Simulation summary

Compound & Space group & Theory & Ni–Ni nearest-neighbor distance [angstrom] & Minimum V–Ni interatomic distance [angstrom] & Minimum Ni–Al interatomic distance [angstrom] \\
\hline
V-Ni-Al compound VNi$_9$Al$_2$ & P4/mmm & r²SCAN & 2.46 & 2.46 & 2.47 \\